Simulation summary

DFT-LDA gives polar orthorhombic (Pca21) Hf$_{0.5}$Zr$_{0.5}$O$_2$ with Mg on 3.12% of the cation sites and compensating vacancies on 1.56% of the O sites ((001) film at -3% biaxial strain, one quasi-random Zr16Hf15MgO63 cell, lowest unconstrained path found for polarization reversal in 32 formula units) (remark: not checked against measurements; the path passes a structure below both polar states) a polarization reversal barrier of 27.6 meV per formula unit. ωB97M-V//ωB97X-D3(BJ) gives the gas-phase dissociative ionization e⁻ + BCl2(StBu) → BCl(StBu)⁺ + Cl + 2 e⁻ (remark: not checked against measurements) an E$_{th}$ (thermochemical, 0 K) of 11.36 eV. PBEsol on HSE06 geometries predicts that a Si dangling bond (backed by three C) with added F (charge 0; 0.5 Å into the amorphous SiO2 from the interface; nearest its centre are F at 0.8 Å, Si at 0.8 Å and C at 2.2 Å) in a stack of SiO$_2$/4H-SiC(1-100) interface (remark: atoms' shifts narrowly missed their lab check; one small model of the interface) has a defect-induced Si 2p BE shift without final-state effects (mean of 3 atoms 3.1 Å from the defect center) of 0.02 eV, a defect-induced initial-state Si 2p core-level shift for one atom 3.2 Å from the defect center of 0.03 eV, a defect-induced initial-state Si 2p core-level shift for one atom 3.5 Å from the defect center of 0.04 eV, a defect-induced initial-state Si 2p core-level shift for one atom 3.6 Å from the defect center of 0.04 eV, a defect-induced Si 2p BE shift without final-state effects (mean of 2 atoms 3.7 Å from the defect center) of 0.06 eV and a defect-induced initial-state O 1s core-level shift for one atom 3.9 Å from the defect center of -0.10 eV. r2SCAN+rVV10 gives GaCl3 adsorbed on a full inhibitor layer of aniline (bound by aniline → C6H6N* + ½ H2; 2.6 per nm²), less one molecule per cell, on clean Mo(110) (1.54 nm² cell) (remark: not checked against measurements) a molecular adsorption energy (negative if bound) of -1.78 eV. B2GP-PLYP-D3(BJ)//ωB97X-D3(BJ) predicts that the gas-phase dissociative electron attachment e⁻ + CoH(CO)4 → CoH(CO)3⁻ + CO (remark: not checked against measurements; the double hybrid and the other functionals disagree; spin-contaminated) has an E$_{th}$ (thermochemical, 0 K) of 1.56 eV. HSE06 hybrid DFT predicts that CaMgPb (Pnma, orthorhombic) (r2SCAN structure, axes b < a < c) (remark: its Fermi surface is small, so slight doping could change this greatly) has a product of bulk resistivity and electron mean free path for current along a, with constant mean free path of 795 ×10⁻¹⁶ Ω m², a (ρ₀λ)_b, constant mean free path of 1360 ×10⁻¹⁶ Ω m², a product of bulk resistivity and electron mean free path for current along c, with constant mean free path of 858 ×10⁻¹⁶ Ω m² and a ρλ product (constant mean free path, from the direction-averaged conductivity) of 950 ×10⁻¹⁶ Ω m². scalar-relativistic ωB97M-V gives an isolated pair of neutral K and Rb atoms (lowest electronic state found, relative to the separate atoms) (remark: not checked against measurements) an E$_{int}$ at R = 2 Å of 5.456 eV, an E$_{int}$ at R = 2.2 Å of 2.850 eV, an E$_{int}$ at R = 2.4 Å of 1.474 eV, an E$_{int}$ at R = 2.6 Å of 0.712 eV, an E$_{int}$ at R = 2.8 Å of 0.250 eV and an E$_{int}$ at R = 3 Å of -0.060 eV. RPBE predicts that Ta(110)-supported Au6 cluster (lowest form found, unreacted with the surface) (remark: the same calculation in r2SCAN+rVV10 missed its lab check) has an E$_b$ = [n E$_{adatom}$/slab − E$_{cluster}$/slab − (n − 1) E$_{slab}$]/n of -0.10 eV, a binding energy of one atom to the rest of the adsorbed cluster, relative to an isolated adatom (positive if bound) of -0.14 eV, an excess energy per atom relative to the bulk metal of -1.12 eV, a binding energy per atom relative to free atoms (positive = bound) of 3.58 eV, an E_4 + E_2 − E$_N$ (adsorbed clusters, N the total number of atoms) of -0.12 eV and an E_3 + E_3 − E$_N$ (adsorbed clusters, N the total number of atoms) of -0.11 eV. HSE06 hybrid DFT gives the N_O defect in a-In-Ga-Zn-O with a cation ratio of In:Ga:Zn = 2:3:1 (at an O site originally bonded to Ga at 1.98 Å, In at 2.14 Å, In at 2.20 Å, In at 2.28 Å, Fermi level at the conduction band minimum, against ½N2 and ½O2) (remark: a learned potential made the glass; not checked against measurements, and a related check on crystals missed; one site in one model) a ΔE$_f$ (charge +1) of 5.22 eV and a ΔE$_f$ (charge -1) of 3.57 eV. rev-vdW-DF2 gives ZrCp(NMe2)3 adsorbed on bare Cu(111) (coverage 0.67 per nm², intact) (remark: the same calculation in r2SCAN+rVV10 missed its lab check) an energy of adsorption, negative when adsorption is favorable of -1.19 eV. LAK on r2SCAN geometries predicts that an O atom (bonded to 1 In, 1 Ga and 1 Zn; 2.45 Å from the defect) at an O vacancy holding two H (charge 0; as two H on metals; the missing O was bonded to 2 In and 2 Zn; nearest metals Zn at 1.8 Å, Zn at 2.0 Å, In at 2.2 Å, Ga at 3.4 Å and Ga at 3.5 Å) in a-InGaZnO$_4$ (cooling rate 270 K/ps) (remark: such values missed their lab check; a learned potential made the glass; includes a lasting rearrangement of the glass; the sign means little, as η is near 1) has a ¹⁷O quadrupole coupling constant (C_Q) of 3.73 MHz. optB88-vdW//rev-vdW-DF2 predicts that the reaction cyclo[CH(O)CHCHCHCH]* → (Cp)* + O* on Ru(10-11) (remark: the same calculation in rev-vdW-DF2 missed its lab check) has an activation energy from the adsorbed reactant of 0.57 eV. B3LYP-D4/C-PCM predicts that the intermediate in the aqueous cleavage of the Si-Si bond of SiH(SiH3)F-SiH3 (a cluster model of silicon) by water (3 further explicit waters, in pure water, associative path; at this point: adduct) has a Si–Si(leaving group) distance of 2.356 Å, a Si–O distance to the incoming group of 1.890 Å and an angle subtended at the central atom by the added group and the leaving group of 91 deg. r2SCAN+rVV10 gives vacancy-compensated Sr-doped Hf$_{0.5}$Zr$_{0.5}$O$_2$ in the antipolar Pbca structure, 3.12% Sr on cation sites, 1.56% V_O on O sites (stress-free, one quasi-random Zr16Hf15SrO63 cell) (remark: not checked against measurements) a minimum pseudocubic lattice parameter of 5.018 Å, an intermediate axis length of the pseudocubic unit cell of 5.094 Å and a longest pseudocubic lattice parameter of 5.255 Å. PBEsol + dilute-defect thermodynamics with r2SCAN vibrations predicts that Cu on Al's site in CuAl (C2/m) (site of multiplicity 4 and symmetry m, lowest such form found, cell with β = 125°) (remark: not checked against measurements) has a log₁₀ of the thermal-equilibrium defect concentration per lattice site at 400 °C at exact stoichiometry of -6.1, a log10 of the equilibrium defect site fraction (per lattice site) at 400 °C, 0.2 at.% Al excess of -7.3 and a log10 of the equilibrium defect site fraction (per lattice site) at 400 °C, 0.2 at.% Cu excess of -5.1. DFT (PBEsol) predicts that N hopping between interstitial positions in gold (path: the lowest for long-range travel) has a migration energy barrier of 0.68 eV. r2SCAN meta-GGA gives a Ga atom (bonded to 4 O; 3.61 Å from the defect) at interstitial H (charge -1; as H on metal; nearest metals Zn at 1.6 Å, Zn at 1.7 Å, Zn at 2.7 Å, Zn at 3.0 Å and Zn at 3.0 Å) in amorphous In-Ga-Zn-O (In:Ga:Zn = 1:3:6) (remark: not checked against measurements; a learned potential made the glass; usually not the lowest form at this charge; without the cell's charged background, about 0.2 eV higher per unit of positive charge; with the core hole its sign may differ) a Ga 1s binding energy shift in the initial-state approximation, relative to the Ga mean in the pristine film of -0.16 eV and an initial-state chemical shift of the Ga 1s XPS binding energy from the same atom's defect-free value of 0.00 eV. r2SCAN meta-GGA predicts that an Na atom dissolved interstitially in amorphous Ta$_3$N$_5$ (charge +1, mean over cells' lowest sites) (remark: this method missed its lab check; a learned potential made the glass) has a first-neighbour distance of the Na atom of 2.37 Å. harmonic transition-state theory on RPBE//rev-vdW-DF2 gives the reaction WCl5* + AlH3Cl* → WHCl5* + AlH2Cl* on W(110) (remark: the barrier may be far too high, as the path may not begin at the reactant's lowest pose; only an estimate, as no saddle converged) a log10(k$_f$/s⁻¹) at 200 °C, per site at unit coverages of -11.1, a log10(k$_f$/s⁻¹) at 300 °C, per site at unit coverages of -7.0 and a log10(k$_f$/s⁻¹) at 400 °C, per site at unit coverages of -4.1. ωB97M-V//ωB97X-D3(BJ) predicts that CHBr$_2$⁺ → CHBr⁺ + Br (gas phase) (remark: not checked against measurements) has an energy change on dissociation at 0 K of 3.85 eV. ωB97M-V//ωB97X-D3(BJ) gives the gas-phase dissociation YCl2(SMe) → YCl2 + SMe (remark: not checked against measurements) a bond dissociation energy D_0 of 3.77 eV. r2SCAN meta-GGA predicts that a Ga atom (bonded to 4 O; 3.98 Å from the defect) at an O vacancy (charge +2; the missing O was bonded to 1 In, 1 Ga and 1 Zn; nearest metals In at 2.3 Å, Zn at 2.5 Å, Ga at 2.7 Å, In at 3.4 Å and In at 3.5 Å) in amorphous In-Ga-Zn oxide (In:Ga:Zn = 1:1:4) (remark: such values missed their lab check; a learned potential made the glass) has a ⁷¹Ga quadrupole coupling constant (C_Q) of 9.6 MHz and a η$_Q$ of 0.60. scalar-relativistic r2SCAN gives an isolated pair of neutral C and As atoms (lowest electronic state found, spin-unrestricted) a mean-square total spin ⟨S²⟩ at a distance of 0.9 Å of 0.76, a mean-square total spin ⟨S²⟩ at a distance of 1 Å of 0.76, a mean-square total spin ⟨S²⟩ at a distance of 1.1 Å of 0.76, a mean-square total spin ⟨S²⟩ at a distance of 1.2 Å of 0.76, a mean-square total spin ⟨S²⟩ at a distance of 1.3 Å of 0.76 and a mean-square total spin ⟨S²⟩ at a distance of 1.4 Å of 0.77. DLPNO-CCSD(T)/CBS//B3LYP-D4 plus ωB97M-V/SMD solvation predicts that the aqueous SiH$_3$-Cl + HF reaction (Si-Cl cleavage) (3 further explicit waters, etchant at 1 mol/L, associative path) (remark: this method missed its lab check) has a G$_{rel}$ of the reactant complex (RC) at 25 °C, with the infinitely separated reactants set to zero of 27.9 kJ/mol, a first transition-state Gibbs energy referenced to infinitely separated reactants (silicon–fluorine bond formation and 2 hydrogen transfers, 25 °C) of 35.3 kJ/mol, a G$_{rel}$ of the intermediate (adduct, 25 °C, separated reactants as reference) of 20.3 kJ/mol and a free energy of the product complex with respect to the isolated reactants at 25 °C of -2.0 kJ/mol. rev-vdW-DF2 gives a 7-layer stack of BN in Ab Bc Ca Ab Bc Ca Ab stacking (sites lettered from the bottom, anions in capitals) (remark: not checked against measurements) a valence-band maximum (VBM) vs. vacuum above the slab of -5.196 eV and a conduction band edge E$_c$ relative to the vacuum level on the upper side of -1.607 eV. HSE06 ΔSCF predicts that a Si atom (bonded to 1 F at 1.61 Å and 3 Si at 2.33 to 2.43 Å; bonded to the added F; 0.8 Å into the Si from the interface) at a Si dangling bond (backed by three Si) with added F (charge 0; at the interface) in a stack of SiO$_2$-on-silicon system with (001) substrate orientation (remark: atoms' shifts narrowly missed their lab check; one small model of the interface; the frozen core made Si's shifts 12% too large in test molecules) has a Si 2p binding energy shift with respect to the same atom without the defect of 1.01 eV. PBE0-D3(BJ)//ωB97X-D3(BJ) gives cleavage of the SnCl$_2$–H bond in gas-phase SnHCl$_2$ (remark: not checked against measurements) a bond dissociation energy D_0 of 1.02 eV. RPBE on rescaled rev-vdW-DF2 geometries gives Si-terminated Mo$_3$Si(110) with one Mo atom 0.6 Å below the surface replaced by Ag (remark: the same calculation in rev-vdW-DF2 missed its lab check on pure metals) an Ag-for-Mo substitution energy vs. solid silver and molybdenum of 0.81 eV and an energy change on moving the impurity to this site from an equivalent site 4.1 Å below the surface of -2.00 eV. r2SCAN-D4/SMD//B3LYP-D4 gives the reaction of H$_3$PO$_4$ with Si(CH$_3$)$_2$(NH$_2$)–NHSiH$_3$ (model compound for SiCN) that cleaves the Si–N linkage in aqueous solution (3 further explicit waters, etchant at 1 mol/L, associative path) (remark: this method missed its lab check; ωB97M-V's Si-N barriers are far below those from measured etch rates) a Gibbs energy of activation at 25 °C taken as the largest increase from the reactants or any preceding minimum of 31.9 kJ/mol and a common logarithm of the transition-state theory (TST) rate per bond per second in 1 molar etchant at 25 °C of 7.2. r2SCAN meta-GGA gives a Zn atom (bonded to 4 O; 3.71 Å from the defect) at interstitial H (charge -1; as a hydroxyl; nearest metals Zn at 2.2 Å, Zn at 2.4 Å, Zn at 2.4 Å, Zn at 2.4 Å and Zn at 2.4 Å) in amorphous In-Zn-O with In:Zn = 1:3 (remark: not checked against measurements; a learned potential made the glass; it may ionize in a larger cell; metals trap two of the electrons, and in HSE06 such forms are almost never as stable as charge +1; without the cell's charged background, about 0.2 eV higher per unit of positive charge; with the core hole its sign may differ) a Zn 1s binding energy shift in the initial-state approximation, relative to the Zn mean in the pristine film of 0.09 eV and an initial-state chemical shift of the Zn 1s XPS binding energy from the same atom's defect-free value of 0.16 eV. HSE06 ΔSCF on r2SCAN+rVV10 geometries gives a surface Zr atom (bonded to 6 O, and to Cl of the adsorbate; 1.3 Å below the adsorbate-free surface's top heavy atom; one of 4 alike) beside reacted Si2Cl6 (split into Cl4Si2 (on O and Zr) and 2 × Cl (on Zr)) on clean monoclinic ZrO$_2$(-111) surface (coverage 0.75 per nm²) (remark: its lab check passed, but had no case like this; other products may be lower; less sure for a transition metal in a compound) a ΔBE(Zr 3d5/2) vs. the substrate peak of -0.01 eV. r2SCAN meta-GGA predicts that alpha-tin(II) oxide has a phonon band maximum for the 120-site supercell without the non-analytical correction (NAC) of 535 1/cm.